Within optB86b-vdW, the (100) surface of MgLaIrSi2 (I-4m2) (8.2 Å film) (remark: doubtful: it includes the strain energy of another functional's geometry) is found to have a surface formation energy of 1.57 J/m².
ScTlGeBr6(11-20) surface (P312) (14.0 Å film) was studied in r2SCAN+D3(BJ)-ATM+SOC (remark: doubtful: it includes the strain energy of another functional's geometry), where its surface formation energy equals 0.20 J/m².
The (100) surface of Sr2MgRhO6 (I4/m) (8.3 Å film) was studied in hybrid DFT (HSE06) (remark: not the ground state; doubtful: it includes the strain energy of another functional's geometry), where its surface formation energy equals 1.06 J/m².
Within DFT-PBEsol, alpha-CuAlBr4(101) surface (15.0 Å film) is found to have a surface formation energy of 0.08 J/m².
Pd5Ag2(001) surface (C2/c) (10.7 Å film) was studied in DFT (r2SCAN), where its surface formation energy equals 1.64 J/m².
The (110) surface of rock-salt SrS (Fm-3m) (4.2 Å film) was studied in vdW-DF, where its surface formation energy equals 0.84 J/m².
The (11-20) surface of SrMg2P2 (P-3m1) (8.6 Å film) was studied in DFT (r2SCAN), where its surface formation energy equals 0.96 J/m².
Within hybrid DFT (HSE06), Cs2UO4(100) surface (I4/mmm) (10.9 Å film) is found to have a surface formation energy of 0.44 J/m².
ordered Ga0.2Al0.8N(001) surface (Immm) (7.2 Å film) was studied in DFT (LDA) (remark: doubtful: it includes the strain energy of another functional's geometry), where its surface formation energy equals 3.55 J/m².
Within optPBE-vdW, InGaAsSb(110) surface (P2221) (17.3 Å film) (remark: doubtful: it includes the strain energy of another functional's geometry) is found to have a surface formation energy of 0.48 J/m².
La2IrPd(110) surface (Fm-3m) (7.6 Å film) was studied in rev-vdW-DF2 (remark: doubtful: it includes the strain energy of another functional's geometry), where its surface formation energy equals 1.08 J/m².
Within MS0, the (010) surface of Cu2HgSiS3Se (Cm) (11.6 Å film) (remark: doubtful: it includes the strain energy of another functional's geometry) is found to have a surface formation energy of 0.39 J/m².